{"compound": "AsScTi2", "space_group": "Cmcm, #63", "method": "r²SCAN+SOC", "density of states within about 0.2 eV of the Fermi energy [states/eV per atom]": 0.611, "largest single-site spin moment (m_max) [μB]": 0.510, "largest absolute orbital contribution to an atom's magnetic moment [μB]": 0.007}
{"compound": "As2AuK4Rb", "space_group": "R-3m, #166", "method": "MACE-MPA-0 (machine-learned potential)", "isotropic shear modulus μ (Hill approximation) [GPa]": 5.94, "E_VRH [GPa]": 15.94, "elastic constant C11 [GPa]": 30.77, "elastic constant C12 [GPa]": 14.39, "elastic constant C13 [GPa]": 6.87, "elastic constant C33 [GPa]": 33.77}